{"compound": "InGaAl₂O₆", "space_group": "R3, no. 146", "system": "(0001) in-plane biaxial strain of +0.8%", "method": "LDA", "electron effective mass m* [m_0]": 0.27}
{"compound": "Bi₃SbSTe₅", "space_group": "P1, no. 1", "method": "r²SCAN+D3(BJ)", "electron effective mass m* [m_0]": 0.16}
{"compound": "HfSiO₄ (hafnium orthosilicate)", "space_group": "P2₁, no. 4", "system": "(001) in-plane biaxial strain of -3%", "method": "GGA-PBEsol", "electron effective mass m* [m_0]": 0.65}
{"compound": "3R-MoSSe", "space_group": "R3m, no. 160", "system": "-2% strain applied along the [11-20] axis", "method": "PBE+D3(BJ)", "remark": "doubtful", "electron effective mass m* [m_0]": 0.56}
{"compound": "LuAlNb₂O₈", "space_group": "Cm, no. 8", "method": "r²SCAN", "electron effective mass m* [m_0]": 1.25}
{"compound": "Zr₃Si₃N₈", "space_group": "P-6, no. 174", "method": "GLLB-SC", "electron effective mass m* [m_0]": 0.49}
{"compound": "MgZnSi₂N₄", "space_group": "Pc, no. 7", "method": "RPBE", "electron effective mass m* [m_0]": 0.34}
{"compound": "ScAl₅N₆", "space_group": "R3, no. 146", "system": "(11-20) in-plane biaxial strain of +2%", "method": "LDA", "electron effective mass m* [m_0]": 0.88}
{"compound": "Na2ZnBr4", "space_group": "Pnma", "system": "+1.6% biaxial strain in the (001) plane, other dimensions held", "method": "GGA-PBEsol", "electron effective mass m* [m_0]": 0.35}
{"compound": "zinc-blende GaP", "space_group": "F-43m", "method": "LDA", "electron effective mass m* [m_0]": 0.31, "observed": "electron mass 0.35 m_e (zincblende)"}
{"compound": "HfSe₂O₆", "space_group": "P2₁/c, no. 14", "method": "r²SCAN", "electron effective mass m* [m_0]": 0.97}
{"compound": "Ca2In2O5", "space_group": "Pmm2", "method": "GGA-PBEsol", "electron effective mass m* [m_0]": 0.27}